{"compound": "bare TiN(100)", "system": "MoO2Cl2 adsorbed on a full inhibitor layer of octylphosphonic acid (bound by OctPO3H2 → PC8H18O3* + ½ H2; 5.0 per nm²), less one molecule per cell,, 1.78 nm² cell", "method": "r2SCAN+rVV10", "remark": "not checked against measurements; its electronic state is in doubt", "molecular adsorption energy (negative if bound) [eV]": -0.84}